We ran r2SCAN+rVV10 on Mo substituting for Bi in GeBi2Te4 (space group R-3m) (1 in 8) and found that its unit cell dimension a is 4.313 angstrom, its c-axis length is 41.75 angstrom, its mean distance between the dopant and its 6 nearest neighbours is 2.868 angstrom and its relative change in volume per atom is -1.533 %.

When Zr7C2N5 (space group C2/m, no. 12) is calculated with DFT-r2SCAN, the unit cell dimension a is 5.667 angstrom, the b is 3.272 angstrom and the c-axis length is 18.77 angstrom.